Simulation summary

elementary step Ru(CH2CHCHCH)(CO)3* + * → Ru(CO)3* + CH2CHCHCH* on Ru(0001) by harmonic transition-state theory on r²SCAN+rVV10//rev-vdW-DF2 (remark: the same calculation in rev-vdW-DF2 missed its lab check on barriers; the barrier may be far too high, as the path may not begin at the reactant's lowest pose) => log10 k_fwd (s⁻¹) at 200 °C 6.5, log10 k_fwd (s⁻¹) at 300 °C 7.8, log10 k_fwd (s⁻¹) at 400 °C 8.7, log10 of the reverse rate constant in s⁻¹ at 300 °C, per site at unit coverages 6.3
CH3CCCCH2* → CH3CCCCH* + H* on Mo(110) by harmonic transition-state theory on r²SCAN+rVV10//rev-vdW-DF2 (remark: the same calculation in rev-vdW-DF2 missed its lab check on barriers) => log10 k_fwd (s⁻¹) at 200 °C 10.6, log10 k_fwd (s⁻¹) at 300 °C 11.0, log10 k_fwd (s⁻¹) at 400 °C 11.2, log10 of the reverse rate constant in s⁻¹ at 300 °C, per site at unit coverages 2.7